Relaxed structures from a DFT study of interstitial H near the interface of Al2O3 on As-terminated GaAs(001)

They can include metastable forms and reference structures, such as a clean host or a free molecule. Learned potentials proposed many of the starting structures, and made any amorphous part.

A periodic cell (Al112As112Ga96H9O156, charge +1), relaxed in HSE06:
485
Lattice="11.3358 11.3358 0 -11.3358 11.3358 0 -0.0883 -0.3394 31.3893" pbc="T T T"
As -1.706 3.483 0.035
As -1.702 14.826 0.031
As 1.112 6.535 0.257
As -3.798 7.334 0.309
As -7.735 14.883 0.256
As 3.62 14.876 0.265
As 1.124 17.869 0.257
As -3.791 18.708 0.288
As -10.484 11.751 0.365
As 0.866 11.755 0.376
H 0.04 5.481 0.503
As -1.016 10.042 0.55
H 0.054 16.815 0.502
As -1.017 21.369 0.548
As -6.479 10.162 0.735
As 4.856 10.168 0.731
As -4.781 11.941 0.909
As 6.562 11.937 0.909
Ga -2.741 16.676 1.347
Ga -2.763 5.295 1.386
Ga -0.176 2.542 1.624
Ga -0.158 13.885 1.612
Ga 2.701 5.301 1.689
Ga -5.97 14.041 1.714
Ga 5.377 14.027 1.738
Ga 2.711 16.631 1.687
Ga 0.034 8.084 1.796
Ga -8.602 11.028 1.848
Ga 0.044 19.418 1.796
Ga -5.441 8.185 1.873
Ga 5.897 8.199 1.869
Ga 2.755 11.037 1.874
Ga -2.767 10.964 2.059
Ga 8.573 10.955 2.069
As -4.286 15.392 2.928
As 4.227 6.77 3.04
As 7.071 15.318 2.993
As 1.317 3.875 3.149
As -1.497 6.694 3.114
As -1.491 18.033 3.111
As 4.238 18.09 3.052
As 1.432 9.504 3.244
As -7.251 12.53 3.237
As 1.328 15.207 3.152
As 1.443 20.835 3.242
As -1.405 12.52 3.281
As 4.126 12.516 3.274
As 9.935 12.511 3.291
As -4.184 9.554 3.446
As 7.144 9.553 3.447
Ga -2.902 14.04 4.46
Ga -5.692 16.703 4.492
Ga 5.645 16.663 4.495
Ga -0.073 5.306 4.565
Ga 2.867 8.099 4.621
Ga -5.81 11.014 4.572
Ga 0.015 11.011 4.628
Ga 8.404 13.918 4.576
Ga -0.057 16.653 4.557
Ga 2.865 19.419 4.618
Ga -0.002 22.317 4.627
Ga -2.805 8.031 4.716
Ga 5.605 11.054 4.657
Ga -8.642 13.893 4.684
Ga 2.72 13.894 4.68
Ga -2.781 19.396 4.712
As -4.507 12.706 5.792
As -1.483 3.931 6.034
As 1.408 6.682 5.996
As -1.341 9.5 6.037
As -7.124 9.574 6.046
As 4.219 9.575 6.042
As 7.05 12.465 6.032
As -7.132 15.322 5.986
As -1.485 15.283 6.028
As 4.227 15.294 6.005
As -4.305 18.037 6.045
As 1.396 18.034 6.007
As -4.304 6.67 6.052
As -9.968 12.401 6.083
As 1.389 12.4 6.086
As -1.398 20.896 6.059
H -3.479 11.847 6.546
Ga -5.697 8.137 7.434
Ga 8.478 11.003 7.436
Ga -0.056 13.83 7.433
Ga 5.624 13.867 7.444
Ga -0.073 2.489 7.462
Ga -2.876 5.3 7.498
Ga 2.804 5.335 7.479
Ga 0.061 8.09 7.472
Ga 5.646 8.168 7.458
Ga -8.54 10.988 7.486
Ga 2.818 10.98 7.495
Ga -5.781 13.945 7.496
Ga -2.881 16.665 7.484
Ga 2.808 16.662 7.466
Ga 0.017 19.474 7.45
Ga -2.551 10.674 7.766
As 1.38 3.891 8.872
As -1.43 6.733 8.873
As 4.226 6.761 8.886
As -4.305 9.519 8.932
As 1.41 9.542 8.899
As 7.066 9.585 8.867
As -7.104 12.423 8.875
As -1.407 12.432 8.948
As 4.239 12.43 8.872
As 9.872 12.406 8.892
As 1.373 15.23 8.868
As 7.039 15.234 8.904
As -4.284 15.25 8.907
As -1.437 18.088 8.863
As 4.217 18.096 8.886
As 1.395 20.887 8.891
Ga -0.036 5.303 10.304
Ga -2.837 8.104 10.346
Ga 2.819 8.151 10.344
Ga 0.006 10.939 10.344
Ga -5.676 11.045 10.325
Ga 5.668 11.025 10.297
Ga -8.534 13.826 10.313
Ga -2.899 13.825 10.348
Ga 2.808 13.825 10.299
Ga 8.456 13.818 10.324
Ga -5.692 16.695 10.316
Ga -0.046 16.654 10.288
Ga 5.642 16.682 10.304
Ga -2.852 19.496 10.293
Ga 2.804 19.494 10.33
Ga -0.044 22.294 10.295
As -1.499 3.942 11.726
As 1.387 6.703 11.726
As -7.103 9.61 11.7
As 4.242 9.613 11.702
As -9.949 12.369 11.685
As 1.41 12.378 11.707
As -7.107 15.276 11.708
As -1.496 15.286 11.722
As 4.225 15.275 11.705
As 1.382 18.042 11.719
As -4.246 18.078 11.736
As -1.472 20.9 11.738
As -4.258 6.712 11.76
As -1.466 9.555 11.753
As -4.252 12.4 11.786
As 7.082 12.4 11.765
Ga -0.087 2.446 13.029
Ga -0.089 13.786 13.031
Ga -0.072 8.075 13.133
Ga -5.651 8.222 13.091
Ga 5.689 8.222 13.089
Ga -5.658 13.909 13.13
Ga 5.684 13.901 13.117
Ga -0.081 19.422 13.118
Ga 2.804 5.309 13.177
Ga -8.508 11.011 13.155
Ga -2.84 10.97 13.247
Ga 2.846 11.006 13.168
Ga 8.49 10.977 13.231
Ga 2.801 16.647 13.169
Ga -2.887 5.312 13.275
Ga -2.893 16.667 13.26
As 1.361 3.768 14.445
As 1.361 15.108 14.444
As 4.297 6.81 14.501
As 1.379 9.496 14.47
As -7.087 12.526 14.502
As 4.258 12.529 14.507
As 4.291 18.145 14.499
As 1.374 20.833 14.464
As -4.303 9.539 14.638
As 7.035 9.543 14.633
As -1.383 12.425 14.564
As 9.95 12.422 14.561
As -1.433 6.725 14.685
As -4.298 15.224 14.701
As 7.033 15.212 14.707
As -1.434 18.067 14.676
Ga -0.11 5.031 15.918
Ga 2.833 8.173 15.913
Ga 0.108 10.963 15.93
Ga -5.681 11.136 15.924
Ga 5.66 11.134 15.927
Ga -0.114 16.373 15.913
Ga 2.828 19.511 15.909
Ga 0.106 22.301 15.925
Ga -8.546 13.832 16.011
Ga 2.79 13.834 16.009
Ga -5.845 16.654 16.036
Ga 5.488 16.651 16.034
Ga -2.798 8.223 16.148
Ga -2.802 13.763 16.111
Ga 8.537 13.757 16.114
Ga -2.8 19.562 16.142
As 1.931 6.065 16.998
As 1.926 17.405 16.996
As -7.654 10.202 17.155
As -1.796 10.18 17.154
As 3.685 10.203 17.156
As 9.543 10.177 17.155
As 3.684 4.365 17.442
As -9.471 11.929 17.408
As 1.867 11.93 17.409
As 3.68 15.704 17.44
As -1.2 3.584 17.521
As -4.279 6.675 17.517
As -1.2 14.923 17.517
As -4.278 18.013 17.516
As -4.304 12.358 17.567
As 7.037 12.351 17.573
H -5.398 13.441 17.752
H 5.944 13.435 17.76
H 1.471 6.341 18.41
H 1.466 17.681 18.408
Al -2.629 5.202 18.595
Al -2.629 16.539 18.594
Al -1.307 9.841 19.42
Al -1.305 21.175 19.42
Al -7.104 10.252 19.503
Al 4.231 10.252 19.504
O -1.596 6.109 19.698
Al -4.946 7.384 19.732
Al 6.39 7.384 19.731
O -1.596 17.445 19.698
O -0.444 8.331 19.952
O -6.281 8.717 20.007
O 5.054 8.716 20.007
O -0.442 19.666 19.953
O -2.936 10.127 20.124
O 8.402 10.126 20.124
O -6.035 11.613 20.095
O 5.299 11.613 20.095
O -3.147 4.332 20.154
O 2.226 7.477 20.244
O -8.77 10.296 20.18
O 2.564 10.296 20.179
O -3.146 15.667 20.153
O 2.227 18.813 20.244
Al -4.069 11.46 20.285
Al 7.269 11.46 20.28
O -8.611 13.315 20.27
O 2.725 13.315 20.269
Al 1.18 9.066 20.4
O 0.057 10.648 20.42
Al -9.857 11.897 20.418
Al 1.478 11.897 20.418
O -5.858 14.574 20.425
O 5.478 14.574 20.425
Al 1.182 20.401 20.4
O 0.059 21.983 20.421
O -6.214 6.248 20.46
O 5.122 6.248 20.459
O 0.26 1.953 20.611
O 0.359 4.624 20.629
O -3.079 12.932 20.564
O 8.258 12.933 20.565
Al -6.896 13.12 20.579
Al 4.44 13.121 20.578
O 0.259 13.289 20.61
O 0.359 15.96 20.628
Al -7.4 7.543 20.708
Al 3.935 7.542 20.707
O 2.843 4.671 20.818
Al 1.551 5.897 20.804
O -3.595 7.742 20.795
O 7.741 7.742 20.794
Al -4.087 14.399 20.813
Al 7.248 14.399 20.813
O 2.843 16.007 20.818
Al 1.551 17.233 20.804
Al 1.532 3.256 20.947
Al -1.447 4.756 20.926
Al -1.747 7.419 20.919
Al 1.532 14.592 20.946
Al -1.447 16.091 20.925
Al -1.747 18.754 20.919
Al 4.593 4.686 21.138
Al 4.593 16.022 21.138
Al -1.351 1.657 21.289
Al -1.351 12.993 21.288
Al -3.464 9.238 21.856
Al 7.873 9.239 21.855
O -1.642 3.266 22.065
O -1.732 8.9 22.145
O -4.131 10.918 22.116
O 7.205 10.918 22.113
O -1.643 14.601 22.065
O -1.732 20.235 22.145
O -1.595 6.054 22.174
O 1.056 9.043 22.172
O -1.595 17.389 22.174
O 1.057 20.379 22.173
O -9.559 11.949 22.286
O 1.776 11.949 22.285
O -6.936 13.03 22.349
O 4.399 13.03 22.348
O -7.568 7.718 22.441
O 3.767 7.717 22.44
Al -0.405 10.12 22.382
Al -0.405 21.455 22.382
O 1.33 6.362 22.518
O -1.19 11.737 22.5
O 10.147 11.737 22.5
O 1.331 17.698 22.518
O -4.325 14.24 22.589
O 7.01 14.241 22.588
O 1.477 3.435 22.892
O 1.478 14.771 22.891
O -6.486 15.851 22.854
O 4.85 15.851 22.854
Al 2.075 7.91 23.016
O -7.198 10.238 22.961
O 4.138 10.237 22.958
Al -7.929 11.723 23.025
Al 3.407 11.723 23.023
Al 2.075 19.245 23.017
O -4.654 8.524 23.167
O 6.682 8.524 23.164
Al -6.394 8.808 23.269
Al 4.942 8.808 23.267
Al -2.768 3.06 23.412
Al -5.887 13.947 23.438
Al 5.449 13.946 23.438
Al -2.768 14.395 23.413
Al 1.344 1.79 23.568
Al 1.345 13.126 23.567
Al 1.312 5.05 23.703
Al -3.819 11.561 23.743
Al 7.516 11.561 23.741
Al 1.313 16.385 23.703
Al -1.799 5.93 23.897
Al -1.798 17.265 23.897
O -0.133 10.326 24.187
O -2.695 12.883 24.227
O 8.64 12.883 24.225
O -0.134 21.66 24.188
O -2.846 4.507 24.362
O -5.318 12.271 24.359
O 6.017 12.27 24.358
O -2.845 15.843 24.362
O -2.579 7.388 24.457
Al -1.287 11.743 24.525
Al 10.047 11.742 24.524
O -8.596 12.467 24.496
O 2.741 12.466 24.495
O -2.579 18.723 24.455
O -0.032 1.792 24.61
Al 4.606 5.05 24.587
O -0.237 5.357 24.646
O 2.763 5.593 24.585
O -2.677 10.417 24.558
O 8.658 10.416 24.555
O -0.031 13.13 24.61
Al 4.606 16.386 24.586
O -0.236 16.692 24.646
O 2.764 16.929 24.585
O 2.062 8.48 24.67
O 2.062 19.814 24.671
Al -4.591 7.666 24.815
Al 6.745 7.666 24.811
O -6.403 8.242 24.939
O 4.933 8.242 24.937
O -6.366 14.655 24.948
O 4.971 14.655 24.948
O -5.049 5.935 25.016
O -5.048 17.271 25.015
Al -2.214 8.889 25.329
Al -2.213 20.225 25.326
Al 0.783 9.518 25.393
Al 0.782 20.852 25.393
Al -3.837 4.892 25.827
Al -7.849 9.003 25.799
Al 3.488 9.002 25.797
Al -3.837 16.229 25.827
O -7.088 10.597 25.949
O 4.248 10.597 25.948
Al -5.726 11.701 25.988
Al 5.61 11.701 25.988
Al -8.479 11.876 26.179
Al 2.857 11.876 26.178
O -3.754 8.516 26.259
O 7.581 8.518 26.254
O -0.604 8.751 26.285
O -0.605 20.084 26.285
Al -0.016 1.976 26.386
Al 2.737 6.03 26.368
O -9.42 10.34 26.389
O 1.914 10.342 26.39
Al -0.012 13.314 26.386
Al 2.739 17.366 26.368
O 4.152 5.036 26.476
Al -0.511 5.11 26.476
O -1.028 11.853 26.505
O 10.304 11.851 26.506
Al -0.509 16.447 26.475
O 4.152 16.37 26.476
O -2.342 5.607 26.6
O -2.339 16.943 26.598
Al -6.595 14.722 26.72
Al 4.741 14.721 26.72
O 1.706 1.858 26.822
O -6.876 12.851 26.828
O 4.461 12.851 26.828
O 1.71 13.197 26.819
O 1.14 5.61 26.95
O -4.355 11.392 26.922
O 6.983 11.393 26.921
O 1.142 16.947 26.95
O -0.708 3.459 26.97
O 3.17 7.68 26.956
O -0.705 14.796 26.97
O -4.776 15.176 26.959
O 6.56 15.175 26.959
O 3.172 19.015 26.958
Al -3.613 8.4 27.983
Al 7.722 8.399 27.976
Al -0.215 8.688 28.098
Al -0.217 20.021 28.099
Al 10.329 11.648 28.273
Al -1.002 11.653 28.272
Al -2.499 5.645 28.374
O -7.548 14.491 28.413
O 3.779 14.489 28.414
Al -2.499 16.982 28.373
O -3.9 6.737 28.492
O -3.904 18.071 28.48
Al 1.713 2.347 28.563
O -1.922 8.607 28.615
Al -4.393 11.471 28.633
Al 6.943 11.466 28.632
Al 1.725 13.69 28.559
O -1.924 19.937 28.614
O -0.13 1.766 28.734
O -0.782 5.507 28.651
O 1.042 7.619 28.67
Al 2.959 7.71 28.747
O 0.196 10.341 28.665
Al -6.883 12.735 28.728
Al 4.454 12.733 28.729
O -0.123 13.104 28.732
Al -4.523 14.91 28.727
Al 6.814 14.907 28.728
O -0.78 16.843 28.651
O 1.044 18.955 28.671
Al 2.962 19.045 28.749
O 0.197 21.675 28.66
O -2.854 4.02 28.878
Al 1.052 5.736 28.873
O -2.855 15.359 28.879
Al 1.054 17.073 28.875
O -6.19 11.1 28.998
O 5.145 11.098 28.993
O -5.093 13.265 28.981
O 6.242 13.264 28.98
Al -0.775 14.875 29.047
Al -0.781 3.539 29.05
O 1.074 3.894 29.131
O 2.911 5.901 29.06
O 8.802 11.342 29.109
O -2.531 11.353 29.106
O -8.667 12.231 29.068
O 2.67 12.231 29.067
O 1.078 15.232 29.131
O 2.915 17.236 29.061
O -4.22 9.535 29.212
O 7.109 9.53 29.205
O -6.492 7.794 29.288
O 4.839 7.794 29.284
O -8.392 9.429 29.371
O 2.941 9.43 29.371
O -5.666 16.203 29.402
O 5.669 16.2 29.398
Al -9.582 10.748 29.543
Al 1.756 10.752 29.545
Al 3.909 4.497 29.611
Al 3.91 15.829 29.616
Al -5.225 6.576 29.732
Al 6.111 6.581 29.724
Al -6.579 9.548 29.73
Al 4.755 9.548 29.727
Al -2.535 9.733 29.943
Al 8.792 9.719 29.949
H -4.48 11.767 30.848
H 6.849 11.772 30.844

A periodic cell (Al112As112Ga96H9O156, net moment 1 μB), relaxed in HSE06:
485
Lattice="11.3358 11.3358 0 -11.3358 11.3358 0 -0.0883 -0.3394 31.3893" pbc="T T T"
As -1.71 3.481 0.029
As -1.697 14.834 0.027
As 1.107 6.531 0.248
As -7.733 14.883 0.247
As -3.795 7.338 0.304
As 3.624 14.876 0.263
As 1.128 17.87 0.257
As -3.783 18.735 0.269
As -10.503 11.747 0.353
As 0.864 11.756 0.374
H 0.037 5.477 0.495
H 0.058 16.814 0.501
As -1.023 21.362 0.542
As -1.016 10.043 0.55
As -6.481 10.161 0.738
As 4.856 10.172 0.726
As -4.781 11.939 0.907
As 6.564 11.938 0.906
Ga -2.747 16.693 1.334
Ga -2.758 5.3 1.385
Ga -0.177 2.544 1.621
Ga -0.166 13.884 1.621
Ga 2.701 5.299 1.682
Ga -5.966 14.045 1.712
Ga 5.38 14.029 1.742
Ga 2.716 16.631 1.692
Ga 0.035 8.083 1.794
Ga -8.619 11.045 1.832
Ga 0.049 19.418 1.801
Ga -5.429 8.193 1.88
Ga 5.897 8.203 1.862
Ga 2.753 11.037 1.873
Ga -2.767 10.965 2.069
Ga 8.574 10.952 2.067
As -4.277 15.411 2.9
As 4.231 6.77 3.031
As 7.075 15.322 2.993
As 1.315 3.877 3.144
As -1.498 6.697 3.11
As -1.487 18.03 3.108
As 4.245 18.092 3.051
As 1.435 9.503 3.239
As -7.267 12.534 3.212
As 1.33 15.207 3.153
As 1.45 20.838 3.238
As -1.404 12.519 3.29
As 4.127 12.516 3.274
As 9.937 12.508 3.288
As 7.145 9.551 3.445
As -4.183 9.56 3.459
Ga -2.922 14.044 4.452
Ga -5.692 16.693 4.485
Ga 5.654 16.67 4.502
Ga -0.071 5.311 4.561
Ga 2.867 8.094 4.615
Ga -5.819 11.046 4.557
Ga 0.001 10.986 4.641
Ga 8.408 13.918 4.576
Ga -0.057 16.646 4.565
Ga 2.878 19.427 4.622
Ga 0.006 22.316 4.626
Ga -2.78 8.05 4.729
Ga 5.605 11.051 4.657
Ga -8.634 13.9 4.679
Ga 2.716 13.889 4.686
Ga -2.778 19.392 4.711
As -4.608 12.809 5.678
As -1.479 3.932 6.032
As 1.404 6.688 5.994
As -7.104 9.579 6.044
As 4.22 9.571 6.04
As 7.053 12.463 6.03
As -1.484 15.268 6.026
As 4.231 15.293 6.003
As -7.155 15.351 5.988
As -4.302 18.029 6.04
As 1.404 18.034 6.003
As -4.296 6.682 6.052
As -1.33 9.492 6.067
As -9.959 12.402 6.078
As 1.382 12.395 6.085
As -1.393 20.893 6.057
H -3.578 11.78 6.62
Ga 8.482 10.999 7.434
Ga 5.627 13.866 7.444
Ga -5.789 13.955 7.449
Ga 0.023 19.47 7.449
Ga -0.064 2.488 7.458
Ga -2.87 5.306 7.496
Ga 2.791 5.349 7.473
Ga 0.061 8.095 7.465
Ga -5.671 8.157 7.457
Ga 5.648 8.161 7.454
Ga -8.524 10.988 7.481
Ga 2.814 10.977 7.493
Ga -0.07 13.807 7.455
Ga -2.879 16.65 7.48
Ga 2.814 16.661 7.469
Ga -2.669 10.799 7.629
As 1.387 3.887 8.873
As -1.42 6.729 8.875
As 4.23 6.755 8.887
As -4.254 9.505 8.94
As 1.415 9.536 8.903
As 7.07 9.579 8.865
As -7.081 12.42 8.861
As 4.242 12.425 8.87
As 9.879 12.404 8.89
As -4.281 15.228 8.895
As 1.378 15.224 8.864
As 7.045 15.234 8.902
As -1.432 18.079 8.858
As 4.228 18.095 8.882
As 1.404 20.884 8.886
As -1.392 12.39 8.958
Ga -0.033 5.297 10.301
Ga -2.833 8.097 10.346
Ga 2.827 8.149 10.342
Ga 0.012 10.94 10.343
Ga -5.649 11.015 10.298
Ga 5.671 11.02 10.294
Ga -8.517 13.813 10.298
Ga -2.869 13.801 10.324
Ga 2.809 13.82 10.301
Ga 8.462 13.817 10.321
Ga -0.04 16.645 10.285
Ga -5.679 16.678 10.302
Ga 5.649 16.682 10.306
Ga -2.846 19.488 10.288
Ga 2.814 19.49 10.326
Ga -0.036 22.289 10.29
As -1.493 3.936 11.73
As 1.393 6.697 11.726
As -7.092 9.607 11.694
As 4.249 9.609 11.707
As -9.939 12.364 11.681
As 1.425 12.366 11.716
As -7.098 15.267 11.704
As -1.492 15.276 11.717
As 4.231 15.27 11.706
As 1.387 18.038 11.716
As -4.24 18.068 11.732
As -1.466 20.895 11.735
As -4.245 6.698 11.77
As -1.455 9.546 11.754
As -4.243 12.392 11.77
As 7.088 12.396 11.764
Ga -0.079 2.439 13.025
Ga -0.08 13.779 13.025
Ga -0.066 8.07 13.131
Ga -5.644 8.213 13.085
Ga 5.697 8.213 13.085
Ga -8.497 11.002 13.147
Ga -5.645 13.896 13.118
Ga 5.69 13.897 13.118
Ga -0.075 19.416 13.114
Ga 2.811 5.301 13.169
Ga -2.834 10.965 13.234
Ga 2.859 11.003 13.175
Ga 8.495 10.973 13.227
Ga 2.805 16.642 13.166
Ga -2.884 5.3 13.282
Ga -2.884 16.657 13.252
As 1.368 3.761 14.446
As 1.365 15.103 14.446
As 4.302 6.802 14.499
As 1.387 9.49 14.473
As -7.079 12.519 14.498
As 4.27 12.525 14.517
As 4.296 18.14 14.5
As 1.38 20.828 14.462
As -4.298 9.535 14.633
As 7.041 9.537 14.633
As -1.378 12.419 14.561
As 9.956 12.417 14.561
As -1.425 6.717 14.688
As -4.292 15.215 14.697
As 7.038 15.201 14.717
As -1.429 18.061 14.675
Ga -0.103 5.024 15.92
Ga 2.838 8.164 15.913
Ga 0.112 10.96 15.926
Ga -5.676 11.127 15.922
Ga 5.668 11.125 15.933
Ga -0.109 16.367 15.913
Ga 2.832 19.505 15.908
Ga 0.112 22.296 15.923
Ga -8.537 13.825 16.006
Ga 2.796 13.831 16.011
Ga -5.839 16.643 16.03
Ga 5.49 16.645 16.034
Ga -2.794 8.219 16.142
Ga 8.544 13.749 16.12
Ga -2.795 13.758 16.108
Ga -2.793 19.556 16.138
As 1.941 6.053 17.003
As 1.929 17.4 17.001
As -7.651 10.197 17.155
As -1.792 10.176 17.153
As 3.688 10.196 17.158
As 9.55 10.17 17.154
As 3.695 4.353 17.441
As -9.467 11.926 17.41
As 1.87 11.925 17.411
As 3.683 15.7 17.445
As -1.197 3.581 17.529
As -4.277 6.674 17.518
As -1.2 14.922 17.52
As -4.277 18.011 17.515
As 7.046 12.339 17.583
As -4.299 12.35 17.569
H -5.393 13.433 17.757
H 5.952 13.421 17.773
H 1.481 6.323 18.417
H 1.466 17.673 18.414
Al -2.628 5.202 18.596
Al -2.629 16.539 18.594
Al -1.305 9.84 19.417
Al -1.301 21.174 19.418
Al -7.104 10.252 19.502
Al 4.231 10.252 19.504
O -1.596 6.11 19.701
Al -4.945 7.384 19.731
Al 6.391 7.384 19.729
O -1.597 17.445 19.699
O -0.443 8.331 19.955
O -6.28 8.718 20.009
O 5.056 8.717 20.009
O -0.44 19.665 19.957
O -2.934 10.127 20.125
O 8.407 10.127 20.126
O -6.037 11.614 20.095
O 5.297 11.614 20.095
O -3.147 4.334 20.158
O 2.226 7.478 20.246
O -8.768 10.297 20.183
O 2.565 10.295 20.182
O -3.147 15.67 20.155
O 2.228 18.816 20.247
Al -4.067 11.462 20.275
Al 7.272 11.462 20.269
O -8.611 13.317 20.273
O 2.724 13.318 20.27
Al 1.181 9.066 20.401
O 0.058 10.648 20.421
Al -9.857 11.898 20.418
Al 1.478 11.898 20.413
O -5.858 14.574 20.426
O 5.478 14.575 20.425
Al 1.183 20.403 20.403
O 0.06 21.983 20.422
O -6.213 6.25 20.461
O 5.121 6.248 20.459
O 0.259 1.954 20.613
O 0.358 4.625 20.633
O -3.078 12.934 20.564
O 8.26 12.935 20.566
Al -6.896 13.12 20.579
Al 4.44 13.122 20.577
O 0.259 13.291 20.61
O 0.359 15.961 20.63
Al -7.399 7.545 20.709
Al 3.935 7.543 20.707
O 2.842 4.671 20.82
Al 1.551 5.898 20.805
O -3.595 7.743 20.797
O 7.741 7.743 20.793
Al -4.088 14.399 20.813
Al 7.248 14.399 20.814
O 2.842 16.008 20.819
Al 1.551 17.235 20.803
Al -1.448 4.757 20.928
Al -1.747 7.42 20.922
Al 1.532 14.594 20.947
Al -1.448 16.092 20.925
Al -1.747 18.754 20.921
Al 1.531 3.257 20.951
Al 4.592 4.686 21.138
Al 4.592 16.023 21.137
Al -1.351 1.659 21.29
Al -1.351 12.994 21.287
Al -3.464 9.241 21.854
Al 7.873 9.242 21.851
O -1.642 3.267 22.068
O -1.733 8.902 22.146
O -4.131 10.921 22.112
O 7.205 10.92 22.108
O -1.643 14.602 22.065
O -1.733 20.236 22.146
O -1.596 6.055 22.178
O 1.055 9.044 22.173
O -1.595 17.389 22.175
O 1.057 20.381 22.175
O -9.562 11.951 22.289
O 1.775 11.951 22.284
O -6.936 13.03 22.349
O 4.398 13.032 22.347
O -7.568 7.72 22.443
O 3.766 7.719 22.44
Al -0.406 10.122 22.381
Al -0.406 21.456 22.384
O 1.33 6.362 22.519
O -1.19 11.739 22.499
O 10.148 11.738 22.501
O 1.331 17.698 22.518
O -4.325 14.24 22.589
O 7.01 14.242 22.589
O 1.474 3.436 22.896
O 1.476 14.773 22.892
O -6.486 15.853 22.854
O 4.849 15.854 22.853
Al 2.074 7.91 23.016
O -7.201 10.24 22.963
O 4.136 10.24 22.957
Al -7.931 11.726 23.026
Al 3.405 11.725 23.022
Al 2.075 19.245 23.018
O -4.655 8.529 23.167
O 6.681 8.526 23.161
Al -6.395 8.812 23.27
Al 4.941 8.811 23.266
Al -2.769 3.061 23.414
Al -5.887 13.946 23.439
Al 5.448 13.947 23.438
Al -2.768 14.396 23.412
Al 1.34 1.791 23.573
Al 1.343 13.127 23.568
Al 1.309 5.052 23.708
Al -3.819 11.562 23.741
Al 7.515 11.563 23.736
Al 1.311 16.387 23.705
Al -1.8 5.931 23.901
Al -1.799 17.265 23.899
O -0.133 10.328 24.186
O -2.696 12.884 24.226
O 8.638 12.883 24.225
O -0.138 21.658 24.19
O -2.848 4.509 24.362
O -5.317 12.271 24.36
O 6.017 12.272 24.356
O -2.847 15.843 24.361
O -2.581 7.391 24.456
Al -1.288 11.744 24.527
Al 10.045 11.742 24.53
O -8.596 12.469 24.497
O 2.741 12.467 24.494
O -2.58 18.724 24.452
O -0.034 1.79 24.618
Al 4.605 5.051 24.587
O 2.763 5.594 24.586
O -2.678 10.418 24.556
O 8.655 10.417 24.552
O -0.032 13.13 24.611
Al 4.605 16.388 24.586
O -0.236 16.695 24.648
O 2.763 16.931 24.585
O -0.239 5.361 24.651
O 2.061 8.481 24.669
O 2.06 19.814 24.672
Al -4.593 7.669 24.814
Al 6.744 7.667 24.808
O -6.404 8.245 24.939
O 4.932 8.244 24.934
O -6.369 14.655 24.947
O 4.969 14.656 24.947
O -5.051 5.938 25.013
O -5.049 17.272 25.012
Al -2.215 8.891 25.33
Al -2.214 20.226 25.322
Al 0.782 9.519 25.392
Al 0.779 20.851 25.396
Al -3.84 4.894 25.827
Al -7.851 9.007 25.8
Al 3.487 9.006 25.797
Al -3.838 16.23 25.827
O -7.087 10.599 25.948
O 4.25 10.599 25.946
Al -5.726 11.703 25.991
Al 5.611 11.705 25.987
O 7.578 8.522 26.247
Al -8.48 11.879 26.181
Al 2.858 11.879 26.178
O -3.756 8.521 26.258
O -0.605 8.752 26.284
O -0.608 20.082 26.284
Al -0.022 1.974 26.398
Al 2.738 6.03 26.372
O -9.419 10.341 26.385
O 1.917 10.343 26.385
Al -0.014 13.315 26.39
Al 2.739 17.368 26.371
O 4.155 5.037 26.474
Al -0.513 5.115 26.486
O 10.297 11.846 26.507
O -1.029 11.851 26.504
Al -0.509 16.45 26.481
O 4.154 16.373 26.474
O -2.348 5.612 26.597
O -2.341 16.946 26.594
Al -6.596 14.722 26.721
Al 4.74 14.723 26.72
O 1.705 1.86 26.82
O -6.877 12.852 26.828
O 4.46 12.854 26.827
O 1.71 13.2 26.816
O 1.142 5.609 26.95
O -4.355 11.395 26.925
O 6.984 11.4 26.919
O 1.143 16.947 26.949
O -0.716 3.461 26.967
O 3.17 7.682 26.954
O -0.709 14.797 26.967
O -4.777 15.176 26.957
O 6.558 15.177 26.957
O 3.171 19.018 26.958
Al -3.616 8.405 27.983
Al 7.716 8.399 27.969
Al -0.217 8.69 28.1
Al -0.224 20.018 28.101
Al 10.321 11.641 28.276
Al -1.002 11.652 28.272
Al -2.504 5.652 28.373
O -7.554 14.493 28.409
O 3.778 14.493 28.411
Al -2.501 16.986 28.37
O -3.907 6.742 28.487
O -3.912 18.069 28.466
Al 1.715 2.351 28.562
O -0.783 5.514 28.635
O -1.924 8.608 28.613
Al -4.395 11.47 28.638
Al 6.941 11.467 28.631
Al 1.725 13.691 28.558
O -0.781 16.847 28.64
O -1.933 19.933 28.611
O -0.135 1.764 28.718
O 1.042 7.622 28.667
Al 2.959 7.713 28.745
O 0.199 10.343 28.661
Al -6.885 12.737 28.732
Al 4.452 12.738 28.731
O -0.123 13.105 28.722
Al -4.524 14.912 28.728
Al 6.811 14.912 28.728
O 1.041 18.955 28.669
Al 2.961 19.048 28.749
O 0.194 21.672 28.654
O -2.857 4.027 28.874
Al 1.051 5.739 28.878
O -2.858 15.363 28.874
Al 1.054 17.075 28.878
Al -0.787 3.537 29.048
O -6.194 11.101 28.997
O 5.143 11.102 28.989
O -5.096 13.268 28.98
O 6.24 13.269 28.978
O 1.067 3.894 29.127
O 2.911 5.902 29.052
O 8.794 11.332 29.111
O -2.531 11.352 29.105
O -8.67 12.23 29.063
O 2.67 12.233 29.063
Al -0.777 14.875 29.052
O 1.076 15.233 29.128
O 2.915 17.238 29.056
O -4.221 9.539 29.21
O 7.094 9.528 29.193
O -6.496 7.797 29.287
O 4.835 7.794 29.279
O -8.397 9.431 29.369
O 2.943 9.433 29.366
O -5.667 16.206 29.398
O 5.668 16.205 29.394
Al -9.588 10.749 29.544
Al 1.756 10.753 29.549
Al 3.908 4.499 29.612
Al 3.91 15.832 29.618
Al -5.228 6.581 29.734
Al 6.11 6.585 29.719
Al 4.761 9.549 29.723
Al -6.585 9.551 29.736
Al -2.537 9.732 29.949
Al 8.773 9.704 29.958
H -4.472 11.756 30.844
H 6.853 11.775 30.841
